Calculated properties

Cs₄AgIBr₂ (P2/m, monoclinic) | r2SCAN+rVV10 | hole mass (along b) 1.3 m_e | hole mass (at 12° from [10−1]) 15 m_e
Li₂LaNpO₆ (R3̄, rhombohedral) | DFT-r2SCAN | hole mass (in the ab plane) 3.1 m_e | hole mass (along c) 5.5 m_e
tetrachlorostannane (P2₁/c, monoclinic) | r2SCAN+rVV10 | hole mass (at 11° from [101]) 3.6 m_e | hole mass (along b) 9.4 m_e | hole mass (at 10° from [10−1]) 14 m_e
IrAsS (Pmn2₁, orthorhombic) | DFT-r2SCAN | hole mass (along b) 0.43 m_e | hole mass (along a) 0.51 m_e | hole mass (along c) 0.71 m_e
CsOsH2Br8 (P-1) | r2SCAN+rVV10 | hole mass (at 18° from the normal to the ac plane) 5.5 m_e | hole mass (at 9° from a) 7.2 m_e | hole mass (at 9° from the normal to the ab plane) 16 m_e
Ba₅Ga₆H₂ (P3̄c1, trigonal) | DFT-r2SCAN | hole mass (in the ab plane) 0.63 m_e | hole mass (along c) 0.93 m_e
Li₄BeCl₆ (Cc, monoclinic) | DFT-r2SCAN | hole mass (along a) 1.4 m_e | hole mass (along b) 3.5 m_e | hole mass (normal to the ab plane) 24 m_e
Ag₂In₂GeS₆ (Cc, monoclinic) | DFT-r2SCAN | hole mass (along b) 1.1 m_e | hole mass (at 6° from c) 1.3 m_e | hole mass (at 6° from the normal to the bc plane) 3.3 m_e
Na₂TlReCl₈ (P2/m, monoclinic) | r2SCAN+rVV10 | hole mass (along [101]) 0.15 m_e | hole mass (along b) 0.27 m_e
KDyGe₂O₆ (C2/c, monoclinic) | DFT-r2SCAN | hole mass (at 6° from [10−1]) 3.7 m_e | hole mass (along b) 4.6 m_e | hole mass (at 28° from [101]) 10 m_e
LaCuO2 (P63/mmc) | DFT-r2SCAN | hole mass (in the ab plane) 9.9 m_e | hole mass (along c) 1.6 m_e
BaNi(PO₄)₂ (P3̄, trigonal) | r2SCAN+U | hole mass (in the ab plane) 4.1 m_e | hole mass (along c) 5.9 m_e
Na2CoH5 (P4/mmm) | DFT-r2SCAN | hole mass (along c) 4.7 m_e
ordered SnTe₀.₂₅S₀.₇₅ (Pmn2₁, orthorhombic) | r2SCAN+rVV10 | hole mass (along c) 0.10 m_e | hole mass (along b) 0.52 m_e | hole mass (along a) 2.0 m_e
Ag₂HgSnTe₂S₂ (C2, monoclinic) | r2SCAN+rVV10 | hole mass (at 18° from the normal to the ab plane) 0.61 m_e | hole mass (along b) 0.67 m_e | hole mass (at 18° from a) 1.0 m_e
Cs₂CdP₂O₇ (Pnma, orthorhombic) | DFT-r2SCAN | hole mass (along b) 2.4 m_e | hole mass (along c) 43 m_e | hole mass (along a) 49 m_e